Calculated properties

Within MPB, on r²SCAN+rVV10 with the gap of HSE06, wolframite InTaO4 [P2/c] is found to have a smallest centre-to-centre separation of a waveguide pair at λ = 450 nm of 718 nm.
Within MPB, on r²SCAN+rVV10 with the gap of HSE06, wolframite-type scandium orthotantalate [P2/c] is found to have a smallest centre-to-centre separation of a waveguide pair at λ = 450 nm of 694 nm.
tribarium tungstate [Fm-3m] (gap: G0W0, wavelength: 450, height: 90) was studied in MPB, on r²SCAN with the gap of G0W0 from r²SCAN, where its smallest centre-to-centre separation of a waveguide pair at λ = 450 nm equals 786 nm.
SrLaInO4 [Pca21] was studied in MPB, on r²SCAN with the gap of HSE06, where its smallest centre-to-centre separation of a waveguide pair at λ = 450 nm equals 829 nm.
Within MPB, on r²SCAN with the gap of HSE06, tetragonal strontium tin oxide [I4/mcm] is found to have a smallest centre-to-centre separation of a waveguide pair at λ = 450 nm of 874 nm.
Within MPB, on r²SCAN with the gap of HSE06, lithium trichlorostannate [R3c] is found to have a smallest centre-to-centre separation of a waveguide pair at λ = 450 nm of 868 nm.
Within MPB, on r²SCAN with the gap of HSE06, Ca3Ga4O9 [Cmm2] is found to have a smallest centre-to-centre separation of a waveguide pair at λ = 450 nm of 1110 nm.
Within MPB, on r²SCAN with the gap of HSE06, bismuth orthotantalate [Pnna] is found to have a smallest centre-to-centre separation of a waveguide pair at λ = 450 nm of 600 nm.
Within MPB, on r²SCAN with the gap of HSE06, CaGa4O7 [C2/c] is found to have a smallest centre-to-centre separation of a waveguide pair at λ = 450 nm of 1234 nm.
InAl7N8 [Cm] was studied in MPB, on r²SCAN with the gap of HSE06, where its smallest centre-to-centre separation of a waveguide pair at λ = 450 nm equals 724 nm.